Computed values

| crystal | space group | case | method | remark | result |
|---|---|---|---|---|---|
| diamond-cubic germanium | No. 227 | substitutional platinum (PtGe), N_defect = 1E+20 cm-3, zero defect charge | r2SCAN + T-matrix and Boltzmann transport | this method missed its lab check; rough, as its electronic state depends on the k-points | defect contribution to the mean phonon scattering rate at 0.5 THz 10 ns⁻¹; defect contribution to the mean phonon scattering rate at 1 THz 110 ns⁻¹; defect contribution to the mean phonon scattering rate at 1.5 THz 44 ns⁻¹; defect contribution to the mean phonon scattering rate at 2 THz 100 ns⁻¹; defect contribution to the mean phonon scattering rate at 3 THz 77 ns⁻¹; defect contribution to the mean phonon scattering rate at 4 THz 27 ns⁻¹ |
| amorphous SiO_x network with stoichiometry x = 1.5 (represented by Si44O66) | - | one H2O molecule, one amorphous cell, at its Si6O6 ring bottleneck, nearest atom 2.13 Å from the center in the gas-free matrix, minimum penetrant–matrix distance H–O 1.79 Å | r2SCAN on r2SCAN+rVV10 geometries | not checked against measurements; the glass is a bond-switching model | activation energy for permeation, from the gas phase to the top of the easiest path through the glass 0.86 eV; diffusion activation energy E_D (maximum along the most favourable pathway through the glass, measured from the most stable site) 1.32 eV |
| the gas-phase dissociative ionization e⁻ + MoMeCl4 → MoCl4⁺ + CH3 + 2 e⁻ | - | - | PBE0-D3(BJ)//ωB97X-D3(BJ) | not checked against measurements | thermochemical threshold at 0 K 9.76 eV |
| the gas-phase reaction In(iPr-amd) → In + iPr-amd | - | iPr-amd: N,N'-diisopropylacetamidinato | r2SCAN-D4//PBE0-D3(BJ) | not checked against measurements; spin-orbit coupling is treated only roughly | enthalpy of bond dissociation at 298 K 306.2 kJ/mol |